First-principles data

When C on O's site in rutile SnO2 (P42/mnm) (charge +3, spin 1/2, about C1 symmetry, nucleus: Sn with 6 O at 1.98 to 2.29 Å, 3.16 Å from the atom with the most spin) is calculated with r2SCAN on HSE06 geometries (remark: this charge is never the stable one; a lower, rearranged state exists; the isotropic part lacks core polarization), the isotropic ¹¹⁹Sn hyperfine coupling a is -129 MHz and the axial ¹¹⁹Sn hyperfine coupling b (A∥ = a + 2b) is -6.89 MHz.

We ran PBEsol on HSE06 geometries on Sn on Hf's site in HfSiO4 (I41/amd) (charge -1, spin 1/2, about D2d symmetry, nucleus: Sn with 8 O at 2.20 to 2.40 Å, part of the defect and with the most spin) (remark: this charge is never the stable one; the isotropic part lacks core polarization) and found that its isotropic ¹¹⁹Sn hyperfine coupling a is -29963 MHz and its axial ¹¹⁹Sn hyperfine coupling b (A∥ = a + 2b) is -4.27 MHz.

When the (Sn_Hf–Zr_Hf) defect complex in monoclinic HfO₂ (P2₁/c) (charge -1, spin 1/2, about C1 symmetry, nucleus: Sn with 6 O at 2.07 to 2.36 Å, part of the defect and with the most spin) is calculated with DD-PBE0 on HSE06 geometries (remark: this charge is never the stable one; the isotropic part lacks core polarization), the isotropic ¹¹⁹Sn hyperfine coupling a is -25472 MHz and the axial ¹¹⁹Sn hyperfine coupling b (A∥ = a + 2b) is -67.3 MHz.

We ran r2SCAN on HSE06 geometries on Sn on Ga's site next to interstitial O in beta-Ga2O3 (C2/m) (charge 0, spin 1/2, on the Ga site with 6 O at a mean 2.00 Å, about C1 symmetry, nucleus: Sn with 7 O at 2.04 to 2.20 Å, part of the defect, 2.2 Å from the atom with the most spin) (remark: this charge is never the stable one; the isotropic part lacks core polarization) and found that its isotropic ¹¹⁹Sn hyperfine coupling a is 351 MHz and its axial ¹¹⁹Sn hyperfine coupling b (A∥ = a + 2b) is 10.7 MHz.